Q: What does DFT (r2SCAN) give for Ba2MnZn2As2O2 [I4/mmm] ((001) biaxial strain, ε = -1%)?
A: The strain perpendicular to the (001) plane is 0.978 %.

Q: What does r2SCAN+D3(BJ) give for Ta2Se [P4/nmm] ((001) biaxial strain, ε = +3%)?
A: The strain perpendicular to the (001) plane is -1.841 %.

Task: estimate the DFT (r2SCAN) result for dihafnium silicide [I4/mcm] ((001) biaxial strain, ε = +2.4%).
Answer: strain perpendicular to the (001) plane -1.183 %

Q: What does DFT (r2SCAN) give for Ti2Pt2GeSi [P-4m2] ((001) biaxial strain, ε = -1.2%)?
A: The strain perpendicular to the (001) plane is 1.456 %.

Task: estimate the DFT (r2SCAN) result for SnSiGe2 [P-4m2] ((001) biaxial strain, ε = -1.5%).
Answer: strain perpendicular to the (001) plane 1.123 %

Task: estimate the DFT (r2SCAN) result for Nb4Mo [I4/m] (-0.5% biaxial strain in the (001) plane).
Answer: strain perpendicular to the (001) plane 0.592 %

Task: estimate the DFT (r2SCAN) result for Sr3Sc2O5S [P4/mmm] ((001) biaxial strain, ε = +0.75%).
Answer: strain perpendicular to the (001) plane -0.662 %

Q: What does DFT (r2SCAN) give for SnSi2 [I-4m2] ((001) biaxial strain, ε = +1%)?
A: The strain perpendicular to the (001) plane is -0.804 %.

Q: What does DFT (r2SCAN) give for AgHg2BSe4 [I-4] ((001) biaxial strain, ε = -1.6%)?
A: The strain perpendicular to the (001) plane is 2.177 %.

Task: estimate the DFT (r2SCAN) result for FeSi2 [P4/mmm] (-1.6% biaxial strain in the (001) plane).
Answer: strain perpendicular to the (001) plane 0.691 %

Q: What does DFT (r2SCAN) give for NbMoPd [P4/nmm] ((001) biaxial strain, ε = +1%)?
A: The strain perpendicular to the (001) plane is -1.007 %.

Q: What does hybrid DFT (HSE06) give for In2Ga2AlAs5 [I-4m2] ((001) biaxial strain, ε = +1.6%)?
A: The strain perpendicular to the (001) plane is -1.539 %.

Q: What does DFT (r2SCAN) give for Sr3PbSe4 [P4/mmm] ((001) biaxial strain, ε = -0.5%)?
A: The strain perpendicular to the (001) plane is 0.143 %.

Q: What does DFT (r2SCAN) give for CsTlCu2Br3Cl [P1] ((001) biaxial strain, ε = +2.4%)?
A: The strain perpendicular to the (001) plane is -2.852 %.

Q: What does hybrid DFT (HSE06) give for Cs2MoOBr5 [I4mm] (+3% biaxial strain in the (001) plane)?
A: The strain perpendicular to the (001) plane is -2.777 %.

Task: estimate the DFT (r2SCAN) result for Cs2ZnF5 [P4/mmm] ((001) biaxial strain, ε = +2%).
Answer: strain perpendicular to the (001) plane -1.338 %

Task: estimate the DFT (r2SCAN) result for RhSn2 [I4/mcm] (+2% biaxial strain in the (001) plane).
Answer: strain perpendicular to the (001) plane -1.315 %

Task: estimate the DFT (r2SCAN) result for WPtCd [P4/nmm] ((001) biaxial strain, ε = -3%).
Answer: strain perpendicular to the (001) plane 2.704 %

Q: What does DFT (r2SCAN) give for D022 tantalum trialuminide ((001) biaxial strain, ε = +2%)?
A: The strain perpendicular to the (001) plane is -0.804 %.

Q: What does DFT (r2SCAN) give for TaPd2Al [P4/mmm] ((001) biaxial strain, ε = -1%)?
A: The strain perpendicular to the (001) plane is 1.283 %.

Q: What does DFT (r2SCAN) give for tetragonal zircon bismuth vanadate [I41/amd] ((001) biaxial strain, ε = -1.6%)?
A: The strain perpendicular to the (001) plane is 1.086 %.

Q: What does hybrid DFT (HSE06) give for cadmium germanium phosphide chalcopyrite ((001) biaxial strain, ε = +1%)?
A: The strain perpendicular to the (001) plane is -1.147 %.

Q: What does DFT (r2SCAN) give for Pb4CGe3 [P-4m2] ((001) biaxial strain, ε = -3%)?
A: The strain perpendicular to the (001) plane is 3.518 %.

Q: What does DFT (r2SCAN) give for MgPt2In [I4/mmm] ((001) biaxial strain, ε = -1.5%)?
A: The strain perpendicular to the (001) plane is 1.538 %.

Task: estimate the DFT (r2SCAN) result for Nb2Pt [I4/mcm] (-1.6% biaxial strain in the (001) plane).
Answer: strain perpendicular to the (001) plane 1.026 %

Task: estimate the DFT (r2SCAN) result for Zn2SnSiN4 [I-4] ((001) biaxial strain, ε = -1%).
Answer: strain perpendicular to the (001) plane 1.128 %

Task: estimate the DFT (r2SCAN) result for Ge13C [I-4m2] ((001) biaxial strain, ε = +2%).
Answer: strain perpendicular to the (001) plane -1.412 %

Q: What does DFT (r2SCAN) give for ThCr2Si2-type SrCo2Si2 [I4/mmm] (+1% biaxial strain in the (001) plane)?
A: The strain perpendicular to the (001) plane is -1.370 %.

Q: What does DFT (r2SCAN) give for Ga3AlP4 [P-4m2] ((001) biaxial strain, ε = +0.75%)?
A: The strain perpendicular to the (001) plane is -0.666 %.

Task: estimate the DFT (r2SCAN) result for Cu2Co2PtNi [P4/mmm] ((001) biaxial strain, ε = +1%).
Answer: strain perpendicular to the (001) plane -1.419 %

Task: estimate the DFT (r2SCAN) result for CaSnS2 [P4/mmm] ((001) biaxial strain, ε = -3%).
Answer: strain perpendicular to the (001) plane 0.920 %

Q: What does DFT (r2SCAN) give for thorium nitride bromide [P4/nmm] ((001) biaxial strain, ε = -1.5%)?
A: The strain perpendicular to the (001) plane is 4.585 %.